First-principles data

Within r2SCAN meta-GGA, the point defect V_Te^0 (4-fold site) in Sc3Te4 (Pbam) (28-atom cell, Sc-rich) is found to have an E_form of 1.4 eV.
Within DFT (PBEsol), the point defect Vac_Mo^0 in V2MoFe (P4/mmm) (32-atom cell, from the pure elements) is found to have an E_form of 2.5 eV.
The point defect Co_Ti^0 (next to 10 Al and 2 Co) in Ti3CoAl8 (P2/m) (24-atom cell, from the pure elements) was studied in DFT-LDA (remark: doubtful: it includes the strain energy of another functional's geometry), where its E_form equals 1.4 eV.
The point defect V_Ni^0 (site 2 of 2) in Pd2Ni3GeSi3 (Amm2) (36-atom cell, from the pure elements) was studied in HSE06 hybrid DFT (remark: doubtful: it includes the strain energy of another functional's geometry), where its E_form equals 1.4 eV.
Within WC, a neutral Nb interstitial in YNbO4 (P2/c) (24-atom cell, from the pure elements) (remark: doubtful: it includes the strain energy of another functional's geometry) is found to have an E_form of 2.5 eV.
Within r2SCAN meta-GGA, the point defect C_Ti^0 in TiNbCAs (P-3m1) (32-atom cell, from the pure elements) is found to have an E_form of 7.5 eV.
The point defect V_As^0 in YZnAsO (R-3m) (32-atom cell, from the pure elements) was studied in MACE-MPA-0 (machine-learned potential), where its E_form equals 2.1 eV.
Within DFT (PBEsol), the point defect V_Ir^0 in Sc2IrPd3Si4 (P-4m2) (40-atom cell, from the pure elements) is found to have an E_form of 2.6 eV.
Within r2SCAN meta-GGA, the point defect V_Ca^0 in Ca4MgAg3 (P4/mmm) (32-atom cell, from the pure elements) is found to have an E_form of 0.4 eV.
A neutral O vacancy (next to 1 Sn) in La6SnO12 (R-3) (38-atom cell, from the pure elements) was studied in HSE06 hybrid DFT (remark: doubtful: it includes the strain energy of another functional's geometry), where its E_form equals -2.2 eV.
Within r2SCAN+SOC, the point defect V_W^0 in ordered W0.5Mo0.5Si0.5Ge1.5 (Cm) (36-atom cell, from the pure elements) (remark: doubtful: it includes the strain energy of another functional's geometry) is found to have an E_form of 1.9 eV.
Within DFT (PBEsol), the point defect Zn_Sc^0 in ScZnRhO4 (Imma) (28-atom cell, from the pure elements) is found to have an E_form of 5.8 eV.